Relaxed structures from a DFT study of an O vacancy near the interface of Al2O3 on As-terminated In0.5Ga0.5As(001)

They can include metastable forms and reference structures, such as a clean host or a free molecule. Learned potentials proposed many of the starting structures, and made any amorphous part.

A periodic cell (Al58As56Ga24H4In24O80, charge +1, net moment 1 μB), relaxed in r2SCAN:
246
Lattice="11.849 0 0 0 11.7451 0 -0.5169 -0.4714 31.2563" pbc="T T T"
As 0.873 0.646 0.203
As 7.91 2.073 0.22
As 4.194 4.715 0.219
As 0.64 6.447 0.301
As 8.032 7.785 0.275
As 10.643 4.706 0.468
H 5.315 5.706 0.485
As 3.346 9.217 0.545
As 9.579 9.698 0.658
In -0.012 2.629 1.636
In 5.65 8.707 1.611
Ga 2.571 11.341 1.596
In 5.653 2.906 1.699
Ga 8.483 -0.008 1.757
Ga 2.574 5.694 1.815
Ga 8.895 5.916 1.811
In 11.683 8.489 1.819
As 4.037 1.235 2.989
As 10.037 1.352 3.139
As 7.34 4.375 3.111
As 4.097 7.146 3.203
As 7.187 10.159 3.199
As 1.395 4.119 3.281
As 1.317 10.047 3.302
As 10.087 7.221 3.462
Ga 8.653 2.819 4.603
Ga 2.802 2.688 4.664
In 5.668 5.689 4.697
Ga 2.749 8.605 4.706
Ga 8.603 8.706 4.74
In 5.598 11.647 4.656
In 11.545 11.569 4.684
In 11.671 5.616 4.783
As 1.37 1.273 6.129
As 7.271 1.348 6.087
As 4.119 4.17 6.163
As 9.981 4.213 6.181
As 1.393 7.157 6.191
As 7.235 7.209 6.163
As 4.073 10.131 6.158
As 9.977 10.138 6.197
Ga 8.62 -0.11 7.606
In 11.634 2.76 7.623
Ga 2.748 5.675 7.618
Ga 8.625 5.743 7.619
In 11.61 8.643 7.642
Ga 2.715 11.575 7.642
In 5.718 2.759 7.667
In 5.669 8.686 7.664
As 4.094 1.297 9.122
As 10.004 1.317 9.082
As 1.364 4.256 9.097
As 7.278 4.288 9.116
As 4.079 7.16 9.088
As 9.984 7.196 9.11
As 1.354 10.123 9.117
As 7.281 10.177 9.103
Ga 8.672 2.817 10.541
In 5.709 -0.133 10.63
In 11.614 -0.121 10.573
Ga 2.739 2.802 10.565
In 5.659 5.735 10.608
In 11.588 5.717 10.569
Ga 2.709 8.609 10.563
Ga 8.637 8.711 10.58
As 1.343 1.39 12.03
As 7.246 7.244 12.043
As 4.117 10.055 12.007
As 7.31 1.416 12.056
As 4.078 4.249 12.096
As 10.036 4.216 12.061
As 1.309 7.182 12.055
As 10.035 10.169 12.057
Ga 2.739 -0.163 13.345
Ga 8.621 5.727 13.409
Ga 8.736 -0.008 13.486
Ga 2.635 5.683 13.535
In -0.182 2.844 13.634
In 5.732 2.846 13.61
In 5.656 8.644 13.63
In 11.615 8.699 13.561
As 4.056 1.249 14.851
As 9.951 7.138 14.904
As 1.399 10.265 14.9
As 7.346 10.301 14.881
As 3.904 7.165 15.014
As 10.102 1.373 15.143
As 7.292 4.446 15.059
As 1.357 4.288 15.215
Ga 8.575 8.685 16.253
In 5.592 -0.18 16.394
Ga 2.738 2.537 16.505
Ga 8.722 2.996 16.457
Ga 2.655 8.813 16.472
In -0.044 -0.075 16.636
In 5.456 5.713 16.554
In -0.228 5.971 16.583
As 6.484 7.971 17.519
As 10.688 9.45 17.601
H 8.419 0.377 17.708
As 7.317 1.421 17.712
As 4.593 3.494 17.761
As 4.629 9.661 17.928
As 2.082 0.611 18.018
As 0.764 7.981 17.992
As 10.068 4.521 18.19
Al 3.088 4.021 19.449
O 9.634 11.428 19.649
O 6.95 5.883 19.723
O 1.516 4.762 19.771
Al -0.079 3.877 19.866
Al 8.703 5.718 19.886
Al 6.99 7.859 19.868
Al 7.471 1.8 20.117
O 6.936 9.638 20.094
O 0.002 2.051 20.164
O 8.798 7.509 20.338
O 4.452 0.422 20.408
Al 10.366 1.026 20.403
Al 1.611 1.205 20.362
O 9.16 2.337 20.443
O 3.955 5.213 20.534
Al 8.301 10.697 20.456
Al 5.582 10.849 20.473
O 6.156 2.851 20.721
O 7.096 0.21 20.812
Al 4.555 2.041 20.824
O 2.812 2.632 20.753
Al 5.618 5.726 20.84
H 1.438 9.883 20.863
Al 2.32 5.969 21.037
O 5.653 7.493 21.132
O 2.866 7.681 21.117
O 11.225 4.222 21.507
O 8.772 4.931 21.489
Al 1.167 8.294 21.495
O 0.658 6.6 21.651
Al 9.719 8.305 21.677
O 11.342 8.992 21.734
O 1.119 0.402 21.931
Al 9.458 3.336 21.918
Al 4.316 8.341 21.917
O 8.941 9.898 21.898
O 4.793 10.072 21.973
O 10.453 0.581 22.139
O 6.338 5.132 22.389
Al 0.629 10.444 22.368
O 4.522 2.735 22.548
Al 6.307 3.333 22.499
O 2.233 5 22.545
Al 0.398 5.129 22.645
O 7.919 2.557 22.651
Al 2.845 3.38 22.754
Al 8.024 5.801 22.85
Al -0.084 1.623 22.99
O 9.2 7.161 22.963
O 1.693 9.131 23.097
Al 9.743 10.911 23.113
O 1.282 2.791 23.255
O 10.377 2.851 23.385
Al 4.898 11.067 23.516
O 4.119 7.739 23.644
O 6.006 0.814 23.725
O 11.351 10.67 23.834
O 8.535 0.001 24.07
O 3.638 0.569 24.097
Al 7.614 1.509 24.056
O 8.497 4.768 24.263
O 6.145 10.031 24.348
Al 4.745 2 24.423
O 6.238 3.236 24.353
O -0.261 5.158 24.354
O 7.104 6.802 24.419
Al 2.697 8.688 24.445
O 3.286 3.315 24.629
O 9.009 9.333 24.558
O 0.285 1.273 24.713
Al 10.106 4.056 24.655
Al 8.827 7.622 24.657
Al 5.371 7.152 24.766
O 3.78 10.028 24.795
Al 7.747 10.412 24.942
Al 1.609 2.404 25.118
Al 6.816 4.805 25.074
Al -0.101 -0.258 25.343
O 5.103 5.482 25.267
Al 3.049 -0.239 25.634
Al 3.652 4.622 25.802
O 2.378 5.814 25.794
O 8 1.702 25.858
Al 0.674 5.292 25.89
O 1.393 10.766 25.921
O 9.612 6.993 26.025
O 1.945 8.313 25.981
Al 5.338 9.866 25.968
O 5.038 1.957 26.237
O 10.161 3.347 26.185
O 2.515 1.345 26.252
O 5.231 8.099 26.264
O 1.007 3.599 26.358
O 10.513 0.249 26.552
O 7.106 10.196 26.581
Al 9.606 1.839 26.745
Al 6.64 2.432 26.709
O 6.927 4.201 26.727
O 4.407 11.093 26.874
Al 2.194 7.043 27.238
Al 1.081 9.548 27.225
O 0.423 6.397 27.29
O 11.088 9.296 27.272
O 3.604 3.819 27.392
Al 10.091 7.825 27.449
Al 3.594 2.022 27.483
Al 5.183 7.573 27.998
Al 10.703 10.934 27.996
O 3.78 6.473 28.105
Al 1.036 3.436 28.183
Al 7.73 10.018 28.224
O 8.52 8.437 28.294
O 6.925 2.055 28.387
Al 6.773 4.853 28.35
O 6.606 6.607 28.393
O 1.942 8.497 28.404
O 0.558 11.045 28.397
O 1.895 1.977 28.643
O 9.405 2.016 28.551
O 9.072 11.14 28.645
Al 4.798 11.238 28.635
O 11.286 4.063 28.715
O 4.768 9.107 28.762
O 4.505 1.335 28.872
Al 3.588 4.824 28.932
O 1.766 4.915 28.882
O 10.247 6.755 28.877
O 8.378 4.892 29.041
Al -0.021 5.786 29.003
O 6.587 11.154 28.994
Al 7.994 0.818 29.194
O 5.42 4.11 29.186
Al 8.397 6.809 29.226
Al 9.664 3.657 29.304
O 3.088 11.018 29.267
Al 1.628 0.354 29.396
Al 3.124 9.246 29.524
Al 5.699 2.377 29.668
H 9.447 9.457 30.475

A periodic cell (Al58As56Ga24H4In24O80), relaxed in r2SCAN:
246
Lattice="11.849 0 0 0 11.7451 0 -0.5169 -0.4714 31.2563" pbc="T T T"
As 0.884 0.691 0.212
As 7.95 2.082 0.178
As 4.234 4.729 0.23
As 10.64 4.806 0.337
As 0.67 6.483 0.343
As 8.085 7.761 0.265
H 5.359 5.72 0.478
As 3.383 9.259 0.568
As 9.605 9.702 0.632
In 11.782 2.748 1.558
In 5.705 8.714 1.592
Ga 2.596 11.393 1.597
Ga 8.512 0.004 1.739
In 5.708 2.918 1.702
Ga 2.605 5.719 1.831
Ga 9.02 5.896 1.838
In 11.714 8.533 1.832
As 4.075 1.26 2.994
As 10.07 1.377 3.114
As 7.389 4.392 3.115
As 4.143 7.165 3.203
As 7.227 10.169 3.195
As 1.414 4.122 3.266
As 1.357 10.082 3.31
As 10.126 7.269 3.489
Ga 8.682 2.821 4.603
Ga 2.825 2.71 4.664
In 5.705 5.696 4.7
Ga 2.785 8.621 4.71
In 11.57 11.6 4.68
In 5.632 11.653 4.655
In 11.709 5.631 4.776
Ga 8.637 8.732 4.763
As 1.401 1.287 6.136
As 7.302 1.352 6.097
As 4.149 4.183 6.171
As 10.017 4.223 6.179
As 1.428 7.167 6.198
As 7.269 7.218 6.173
As 4.108 10.14 6.167
As 10.014 10.164 6.214
Ga 8.646 -0.1 7.629
In 11.661 2.769 7.635
Ga 2.778 5.682 7.634
Ga 8.659 5.745 7.629
In 5.744 2.761 7.678
In 11.641 8.648 7.654
In 5.7 8.688 7.679
Ga 2.741 11.581 7.653
As 4.122 1.295 9.138
As 10.034 1.324 9.1
As 1.393 4.257 9.114
As 7.309 4.287 9.127
As 4.112 7.162 9.107
As 10.017 7.196 9.127
As 1.386 10.123 9.134
As 7.307 10.179 9.124
In 11.634 -0.131 10.595
Ga 2.761 2.793 10.59
Ga 8.696 2.815 10.565
In 5.69 5.73 10.63
In 11.613 5.707 10.598
Ga 2.74 8.605 10.59
Ga 8.667 8.71 10.606
In 5.724 -0.143 10.661
As 1.366 1.373 12.055
As 7.329 1.411 12.075
As 4.102 4.244 12.115
As 10.061 4.199 12.091
As 1.342 7.172 12.075
As 7.279 7.235 12.066
As 4.141 10.041 12.05
As 10.059 10.165 12.087
Ga 2.744 -0.189 13.393
Ga 8.662 5.727 13.446
Ga 8.742 -0.012 13.524
In 5.748 2.836 13.636
Ga 2.659 5.669 13.57
In -0.208 8.677 13.589
In -0.166 2.81 13.672
In 5.696 8.625 13.675
As 4.068 1.237 14.878
As 9.983 7.131 14.934
As 7.398 10.26 14.922
As 1.405 10.232 14.953
As 7.307 4.44 15.083
As 3.933 7.144 15.053
As 10.134 1.329 15.186
As 1.371 4.266 15.238
Ga 8.798 8.783 16.348
In 5.611 -0.217 16.39
Ga 2.715 2.489 16.536
Ga 8.744 2.979 16.459
Ga 2.635 8.753 16.525
In 5.498 5.72 16.615
In -0.175 5.996 16.606
In -0.142 11.466 16.731
As 6.552 7.989 17.523
H 8.403 0.37 17.697
As 7.309 1.422 17.699
As 4.565 3.472 17.807
As 2.036 0.567 18.013
As 10.603 9.414 18.018
As 4.656 9.646 17.957
As 0.804 7.938 18.084
As 10.062 4.563 18.206
Al 3.043 4.025 19.46
O 9.54 -0.189 19.693
O 6.928 5.843 19.748
O 1.478 4.767 19.814
Al -0.124 3.906 19.894
Al 8.681 5.698 19.919
Al 6.967 7.844 19.879
Al 7.455 1.799 20.097
O -0.017 2.085 20.104
O 6.913 9.618 20.142
Al 1.572 1.204 20.332
O 4.401 0.422 20.431
Al 10.325 1.147 20.36
O 8.742 7.479 20.416
Al 8.255 10.707 20.447
Al 5.521 10.832 20.427
O 9.11 2.431 20.456
O 3.92 5.191 20.573
O 6.143 2.851 20.722
O 7.039 0.214 20.801
Al 4.526 2.056 20.771
O 2.758 2.635 20.779
Al 5.588 5.704 20.849
H 1.439 9.88 20.842
Al 2.28 5.951 21.065
O 5.62 7.468 21.138
O 2.828 7.656 21.127
Al 1.123 8.269 21.435
O 8.781 4.933 21.541
O 11.219 4.13 21.595
O 0.609 6.577 21.692
Al 9.695 8.318 21.699
O 11.327 8.99 21.703
O 1.042 0.416 21.909
Al 4.282 8.324 21.904
O 8.946 9.939 21.906
Al 9.435 3.329 22.004
O 4.742 10.053 21.953
O 10.384 0.78 22.131
Al 0.64 10.43 22.313
O 6.321 5.124 22.41
O 4.492 2.727 22.53
Al 6.277 3.32 22.487
O 2.198 4.991 22.583
O 7.891 2.537 22.67
Al 2.814 3.362 22.721
Al 0.369 5.115 22.697
Al 7.999 5.824 22.852
Al -0.119 1.679 23.02
O 9.184 7.175 23.008
Al 9.747 11.071 22.983
O 1.664 9.125 23.081
O 1.256 2.794 23.285
Al 4.862 11.041 23.484
O 10.309 2.895 23.566
O 4.088 7.734 23.639
O 5.958 0.783 23.702
O 11.307 10.713 23.73
O 8.508 -0.061 24.043
Al 7.564 1.438 24.003
O 3.594 0.558 24.073
O 6.178 3.224 24.335
O 8.447 4.786 24.289
O 6.127 9.998 24.32
Al 4.703 1.989 24.391
O -0.295 5.169 24.423
O 7.068 6.788 24.441
Al 2.673 8.688 24.424
O 3.257 3.3 24.629
O 0.232 1.283 24.743
Al 8.82 7.532 24.729
Al 10.036 4.149 24.781
Al 5.337 7.162 24.768
O 8.995 9.222 24.775
O 3.765 10.024 24.777
Al 7.739 10.332 24.925
Al 6.741 4.801 25.027
Al 1.594 2.399 25.122
Al -0.111 -0.305 25.268
O 5.055 5.488 25.252
Al 3.032 -0.244 25.616
O 7.956 1.677 25.773
Al 3.634 4.602 25.8
O 2.377 5.807 25.815
Al 0.684 5.318 25.924
Al 5.318 9.871 25.949
O 1.375 10.739 25.86
O 9.661 6.823 26.046
O 1.948 8.302 25.974
O 5.002 1.93 26.212
O 2.485 1.33 26.251
O 5.203 8.106 26.268
O 10.463 0.142 26.446
O 9.927 3.436 26.401
O 0.949 3.594 26.352
Al 9.549 1.68 26.592
O 7.059 10.222 26.567
Al 6.602 2.413 26.66
O 6.865 4.182 26.674
O 4.375 11.085 26.862
O 11.113 9.255 27.244
Al 1.093 9.544 27.204
O 0.447 6.411 27.33
Al 2.21 7.054 27.255
O 3.573 3.801 27.396
Al 10.131 7.774 27.42
Al 3.581 1.995 27.485
Al 10.696 10.888 27.947
Al 5.17 7.589 28.006
O 3.783 6.471 28.115
Al 1.097 3.449 28.184
O 8.532 8.408 28.216
Al 7.726 9.995 28.188
O 6.94 2.045 28.331
Al 9.674 3.71 28.308
Al 6.75 4.872 28.285
O 0.547 11.06 28.341
O 9.41 1.926 28.357
O 6.586 6.615 28.392
O 1.962 8.518 28.397
O 1.913 1.968 28.636
O 11.336 4.087 28.643
O 9.077 11.105 28.606
Al 4.799 11.224 28.626
O 8.434 4.9 28.764
O 4.765 9.125 28.764
O 4.528 1.326 28.856
O 1.792 4.912 28.92
O 10.275 6.76 28.885
Al 3.61 4.819 28.954
O 6.597 11.142 28.972
Al 0.006 5.793 29.076
Al 8.01 0.806 29.15
O 5.441 4.101 29.156
Al 8.425 6.801 29.193
O 3.076 11.029 29.251
Al 1.608 0.349 29.393
Al 3.122 9.264 29.542
Al 5.735 2.365 29.644
H 9.489 9.457 30.45

A periodic cell (Al58As56Ga24H4In24O80), relaxed in r2SCAN:
246
Lattice="11.849 0 0 0 11.7451 0 -0.5169 -0.4714 31.2563" pbc="T T T"
As 0.882 0.719 0.186
As 7.951 2.071 0.26
As 4.143 4.664 0.253
As 8.006 7.726 0.308
As 10.598 4.787 0.38
As 0.626 6.463 0.415
H 5.246 5.687 0.478
As 3.34 9.236 0.461
As 9.534 9.662 0.655
In 5.659 8.702 1.532
Ga 2.565 11.357 1.536
In 11.763 2.727 1.563
In 5.676 2.893 1.716
Ga 8.473 -0.023 1.752
Ga 2.566 5.691 1.866
Ga 8.962 5.88 1.855
In 11.646 8.529 1.855
As 4.041 1.229 2.977
As 10.048 1.352 3.111
As 7.349 4.374 3.124
As 4.115 7.169 3.175
As 7.165 10.148 3.186
As 1.376 4.097 3.286
As 1.341 10.071 3.278
As 10.08 7.245 3.504
Ga 2.812 2.685 4.644
Ga 8.66 2.8 4.586
In 5.604 11.648 4.641
In 5.675 5.704 4.678
Ga 2.761 8.613 4.68
Ga 8.595 8.729 4.741
In 11.562 11.586 4.654
In 11.679 5.619 4.774
As 1.392 1.265 6.115
As 7.285 1.335 6.079
As 4.133 4.173 6.141
As 4.088 10.125 6.145
As 9.992 4.201 6.164
As 1.413 7.157 6.17
As 7.247 7.207 6.156
As 9.998 10.151 6.181
Ga 8.642 -0.113 7.592
In 5.734 2.758 7.64
In 11.653 2.75 7.595
Ga 2.766 5.67 7.592
Ga 8.641 5.732 7.597
In 11.627 8.639 7.611
In 5.686 8.681 7.647
Ga 2.73 11.565 7.623
As 4.118 1.284 9.096
As 10.036 1.305 9.062
As 1.387 4.242 9.067
As 7.301 4.273 9.096
As 4.102 7.147 9.064
As 10.012 7.182 9.084
As 1.377 10.105 9.097
As 7.308 10.162 9.085
Ga 2.761 2.785 10.531
Ga 8.704 2.802 10.511
In 11.606 5.687 10.539
Ga 2.743 8.596 10.534
In 11.632 -0.15 10.551
In 5.733 -0.147 10.602
In 5.68 5.721 10.581
Ga 8.668 8.69 10.556
As 1.37 1.364 11.993
As 7.351 1.393 12.015
As 10.06 4.188 12.041
As 1.346 7.15 12.004
As 7.285 7.21 12.012
As 4.158 10.029 11.982
As 10.057 10.145 12.044
As 4.107 4.222 12.063
Ga 2.781 -0.175 13.301
Ga 8.65 5.695 13.398
Ga 8.747 -0.03 13.476
Ga 2.661 5.66 13.486
In -0.199 8.642 13.51
In -0.174 2.783 13.602
In 5.788 2.829 13.561
In 5.733 8.633 13.597
As 4.135 1.226 14.787
As 1.417 10.24 14.821
As 3.993 7.108 14.942
As 9.961 7.123 14.87
As 7.401 10.266 14.888
As 10.118 1.331 15.141
As 1.382 4.239 15.146
As 7.319 4.41 15.058
Ga 8.775 8.771 16.3
Ga 2.842 8.858 16.285
In 5.627 -0.207 16.382
Ga 2.789 2.513 16.407
Ga 8.702 2.922 16.47
In 11.524 5.784 16.489
In -0.097 -0.234 16.617
In 5.519 5.716 16.575
As 0.739 7.98 17.509
As 6.586 7.969 17.513
As 4.599 3.49 17.731
H 8.446 0.316 17.757
As 2.117 0.578 17.784
As 7.337 1.355 17.786
As 10.619 9.465 17.917
As 4.671 9.595 17.881
As 10.009 4.515 18.268
H 1.05 7.684 18.962
Al 3.056 3.932 19.418
O 1.462 4.662 19.71
O 9.665 -0.198 19.794
O 6.925 5.898 19.82
Al -0.128 3.795 19.888
Al 6.963 7.86 19.898
O 0.024 2.01 19.987
Al 8.676 5.725 19.991
Al 1.581 1.082 20.072
Al 7.508 1.773 20.209
O 6.99 9.639 20.188
O 4.559 0.365 20.338
O 8.795 7.507 20.423
Al 10.439 1.109 20.549
O 3.873 5.16 20.531
Al 8.382 10.697 20.528
O 9.162 2.389 20.56
O 2.781 2.494 20.625
Al 5.679 10.845 20.626
O 6.13 2.806 20.742
Al 4.524 1.975 20.791
Al 5.521 5.75 20.863
O 7.173 0.191 20.968
Al 2.177 5.842 20.982
O 5.504 7.524 21.072
O 1.101 -0.102 21.256
O 2.681 7.53 21.346
O 0.422 6.387 21.476
O 11.205 3.906 21.632
O 8.781 5.006 21.636
Al 9.853 8.265 21.686
O -0.292 8.88 21.833
Al 4.185 8.333 21.95
O 9.16 9.903 21.912
O 4.784 10.052 22.028
Al 9.386 3.384 22.065
O 10.502 0.838 22.344
Al 1.112 7.815 22.338
Al 0.619 10.408 22.328
O 6.27 5.159 22.417
O 4.425 2.675 22.52
Al 6.215 3.352 22.484
O 2.029 4.794 22.468
O 7.853 2.605 22.696
Al 0.234 5.085 22.654
Al 2.741 3.246 22.788
O 1.939 9.414 22.944
Al 7.948 5.932 22.952
O 9.305 7.196 23.028
Al 9.748 10.895 23.248
O 1.288 2.439 23.341
Al 11.435 1.958 23.367
Al 4.858 11.02 23.576
O 5.934 0.787 23.713
O 10.176 3.16 23.74
O 4.116 7.778 23.677
O 11.428 10.742 23.817
O 8.47 0.026 24.043
Al 7.512 1.513 24.037
O 3.597 0.483 24.15
O 6.126 3.187 24.321
O 7.104 7.102 24.276
Al 4.668 1.962 24.446
O 8.329 4.926 24.439
O -0.311 5.369 24.368
Al 2.605 8.69 24.411
O 6.11 10.038 24.424
O 3.237 3.336 24.637
O 9.064 9.442 24.582
Al 8.862 7.715 24.687
Al 5.389 7.218 24.771
Al 0.991 6.645 24.923
O -0.033 1.445 25.029
Al 10.032 4.467 24.99
O 3.721 9.928 24.975
Al 7.719 10.449 24.993
Al 6.658 4.675 25.113
O 5.064 5.522 25.239
Al 1.545 2.409 25.252
Al -0.112 -0.242 25.39
Al 3.052 -0.275 25.722
O 1.352 8.284 25.671
O 7.95 1.708 25.814
Al 3.527 4.684 25.819
O 1.375 10.775 25.944
O 2.362 6.002 25.975
O 9.716 6.954 25.99
Al 5.332 9.851 26.061
O 4.997 1.921 26.249
O 2.503 1.315 26.289
O 5.273 8.081 26.322
O 1.033 3.611 26.357
O 10.352 0.072 26.495
O 9.877 3.53 26.494
Al 9.591 1.729 26.597
O 7.11 10.251 26.626
O 6.78 4.114 26.748
Al 6.591 2.344 26.766
O 4.444 11.134 26.913
Al 1.005 9.443 27.13
O 11.05 9.268 27.33
O 3.649 3.869 27.411
Al 3.552 2.063 27.526
Al 10.428 7.599 27.469
Al 2.082 6.704 27.694
O 0.255 6.76 27.658
Al 10.658 10.887 28.027
Al 1.085 3.599 28.078
Al 5.202 7.59 28.055
O 2.14 8.536 28.168
O 3.861 6.469 28.309
O 8.386 8.438 28.327
Al 7.706 10.024 28.286
O 9.442 1.925 28.381
O 6.959 2.056 28.432
Al 9.69 3.715 28.368
Al 6.747 4.811 28.355
O 6.577 6.553 28.422
O 0.511 11.105 28.369
O 1.919 2.105 28.657
O 11.349 4.143 28.727
O 9.071 11.112 28.744
Al 4.816 11.298 28.664
O 8.413 4.848 28.819
O 1.836 5.133 28.762
O 4.832 9.167 28.768
O 4.519 1.382 28.891
Al 3.691 4.8 29.016
O 10.095 6.753 29.011
O 6.592 11.214 29.03
Al 8.053 0.827 29.218
Al -0.181 5.855 29.21
Al 8.298 6.863 29.185
O 3.072 11.081 29.228
Al 1.594 0.427 29.348
O 5.451 4.083 29.278
Al 3.152 9.308 29.442
Al 5.738 2.35 29.733
H 9.418 9.389 30.473

A periodic cell (Al58As56Ga24H4In24O80, charge +2), relaxed in HSE06:
246
Lattice="11.849 0 0 0 11.7451 0 -0.5169 -0.4714 31.2563" pbc="T T T"
As 0.856 0.638 0.196
As 4.196 4.708 0.208
As 7.92 2.086 0.263
As 0.618 6.45 0.296
As 8.029 7.788 0.281
As 10.644 4.712 0.48
H 5.315 5.7 0.476
As 3.338 9.2 0.535
As 9.57 9.685 0.662
In -0.016 2.623 1.636
In 5.642 8.71 1.607
Ga 2.568 11.332 1.585
In 5.629 2.903 1.721
Ga 8.485 -0.018 1.772
Ga 2.573 5.691 1.802
Ga 8.883 5.909 1.812
In 11.67 8.485 1.823
As 4.033 1.216 2.982
As 10.047 1.341 3.136
As 7.333 4.363 3.103
As 4.105 7.136 3.182
As 7.184 10.145 3.191
As 1.392 4.114 3.264
As 1.317 10.035 3.287
As 10.088 7.207 3.456
Ga 8.655 2.806 4.598
In 5.599 11.633 4.649
Ga 2.801 2.676 4.653
In 5.669 5.683 4.687
Ga 2.754 8.591 4.691
Ga 8.606 8.693 4.736
In 11.554 11.554 4.677
In 11.673 5.603 4.772
As 1.374 1.256 6.115
As 7.274 1.329 6.073
As 4.129 4.156 6.145
As 7.238 7.192 6.15
As 4.083 10.112 6.143
As 9.993 4.197 6.167
As 1.396 7.14 6.17
As 9.991 10.121 6.186
In 5.726 2.742 7.648
In 11.642 2.739 7.606
Ga 2.754 5.658 7.599
Ga 8.635 5.725 7.605
In 11.622 8.621 7.625
In 5.68 8.671 7.647
Ga 2.724 11.558 7.627
Ga 8.628 11.616 7.593
As 4.112 1.275 9.102
As 10.023 1.294 9.063
As 1.37 4.234 9.075
As 7.287 4.264 9.095
As 4.095 7.142 9.063
As 10.006 7.173 9.093
As 1.365 10.097 9.098
As 7.291 10.153 9.088
In 11.621 -0.158 10.549
Ga 2.751 2.779 10.537
Ga 8.688 2.794 10.517
Ga 2.733 8.591 10.542
In 5.72 -0.157 10.61
In 5.669 5.714 10.577
In 11.597 5.683 10.552
Ga 8.658 8.686 10.56
As 1.354 1.354 11.993
As 7.325 1.39 12.025
As 10.05 4.182 12.049
As 1.331 7.15 12.02
As 7.262 7.209 12.01
As 4.147 10.026 11.999
As 10.053 10.141 12.048
As 4.099 4.225 12.067
Ga 2.764 -0.175 13.312
Ga 8.631 5.699 13.389
Ga 8.737 -0.032 13.469
Ga 2.654 5.66 13.497
In -0.207 8.651 13.522
In -0.178 2.777 13.596
In 5.761 2.827 13.566
In 5.715 8.622 13.602
As 4.101 1.237 14.815
As 9.948 7.124 14.868
As 1.405 10.246 14.856
As 7.382 10.261 14.881
As 3.98 7.11 14.975
As 10.125 1.321 15.134
As 7.296 4.414 15.057
As 1.376 4.225 15.156
Ga 8.766 8.778 16.287
Ga 2.825 8.862 16.319
In 5.621 -0.2 16.357
Ga 8.707 2.921 16.424
Ga 2.745 2.493 16.451
In 11.52 5.78 16.457
In -0.11 -0.229 16.638
In 5.51 5.706 16.586
As 0.7 7.979 17.51
As 6.546 7.993 17.481
H 8.431 0.328 17.72
As 7.33 1.372 17.739
As 4.572 3.46 17.783
As 2.09 0.565 17.876
As 10.601 9.467 17.914
As 4.675 9.634 17.898
As 10.048 4.483 18.244
H 0.993 7.637 18.966
Al 3.04 4.001 19.439
O 9.613 -0.187 19.729
O 1.47 4.738 19.832
O 6.943 5.92 19.754
Al 6.968 7.886 19.838
Al -0.106 3.801 19.902
Al 8.692 5.746 19.914
Al 7.506 1.79 20.145
O 0.063 1.995 20.122
Al 1.644 1.071 20.205
O 6.957 9.657 20.158
O 8.797 7.534 20.338
O 4.49 0.426 20.354
Al 10.42 1.084 20.497
O 9.176 2.37 20.534
O 3.912 5.226 20.509
Al 8.324 10.734 20.483
Al 5.609 10.87 20.514
Al 4.566 2.056 20.721
O 6.171 2.865 20.698
O 2.782 2.58 20.763
Al 5.575 5.754 20.819
O 7.108 0.22 20.889
Al 2.284 5.885 21.078
O 5.554 7.524 21.068
O 2.719 7.661 21.199
O 1.298 -0.065 21.509
O 11.201 4.043 21.585
O 8.766 5.031 21.562
Al 9.794 8.334 21.591
O -0.331 9.02 21.611
O 0.576 6.417 21.842
Al 1.102 8.037 21.872
Al 4.257 8.361 21.899
O 9.106 9.945 21.87
Al 9.383 3.419 21.97
O 4.748 10.085 21.982
O 10.593 0.677 22.263
O 6.288 5.176 22.381
O 4.513 2.705 22.512
Al 6.254 3.377 22.457
Al 0.543 10.469 22.453
O 2.285 4.924 22.569
O 7.858 2.625 22.669
Al 2.819 3.271 22.68
Al 0.441 4.857 22.767
Al 7.956 5.957 22.876
O 9.292 7.255 22.94
O 1.679 9.173 23.115
Al -0.352 1.895 23.213
O 1.146 2.89 23.244
Al 9.695 10.892 23.241
Al 4.857 11.074 23.53
O 10.172 3.007 23.561
O 4.076 7.775 23.633
O 5.964 0.8 23.771
O 11.34 10.671 23.9
O 8.492 0.111 24.05
O 3.577 0.581 24.099
Al 7.534 1.594 24.077
O 7.098 7.111 24.184
O 6.184 3.205 24.334
O 8.365 4.929 24.347
Al 4.709 1.983 24.426
O -0.283 5.146 24.44
O 6.118 10.056 24.363
Al 2.71 8.717 24.485
O 9 9.518 24.489
O 3.242 3.291 24.613
Al 8.811 7.794 24.572
Al 5.405 7.223 24.7
O 0.28 1.323 24.754
Al 9.976 4.252 24.803
O 3.769 10.056 24.812
Al 7.688 10.537 24.946
Al 6.742 4.694 25.109
Al 1.624 2.429 25.194
O 5.14 5.528 25.206
Al -0.1 -0.215 25.401
Al 3.049 -0.221 25.667
Al 3.667 4.643 25.767
O 2.382 5.817 25.784
O 7.954 1.729 25.89
Al 0.69 5.289 25.939
O 1.39 10.778 25.923
O 9.558 7.154 25.958
O 1.913 8.318 25.973
Al 5.34 9.88 25.993
O 5.006 1.951 26.242
O 5.238 8.108 26.239
O 2.501 1.347 26.293
O 10.051 3.448 26.28
O 0.988 3.597 26.406
O 10.499 0.315 26.574
O 7.105 10.24 26.583
Al 9.556 1.898 26.792
Al 6.589 2.388 26.788
O 6.85 4.16 26.76
O 4.406 11.108 26.881
Al 2.19 7.06 27.246
Al 1.056 9.572 27.245
O 0.434 6.406 27.305
O 11.059 9.348 27.279
O 3.618 3.846 27.362
Al 10.027 7.891 27.437
Al 3.575 2.051 27.518
Al 5.181 7.579 27.981
Al 10.69 10.983 28.023
O 3.776 6.487 28.087
Al 1.028 3.456 28.24
Al 7.712 10.054 28.239
O 8.478 8.468 28.298
O 6.911 2.055 28.45
Al 6.758 4.852 28.376
O 6.596 6.605 28.377
O 1.942 8.522 28.391
O 0.556 11.08 28.381
O 9.391 2.035 28.59
Al 4.79 11.26 28.647
O 1.906 2.001 28.667
O 11.28 4.084 28.743
O 4.765 9.114 28.732
O 9.057 11.167 28.659
O 10.213 6.78 28.822
O 4.499 1.353 28.885
Al 3.587 4.838 28.926
O 1.774 4.931 28.887
O 8.365 4.904 29.044
Al -0.051 5.817 29.011
O 6.569 11.167 29.012
O 5.402 4.114 29.198
Al 8.376 6.825 29.23
Al 7.99 0.833 29.257
Al 9.654 3.678 29.338
O 3.087 11.028 29.267
Al 1.63 0.367 29.415
Al 3.131 9.253 29.522
Al 5.675 2.389 29.731
H 9.441 9.446 30.48
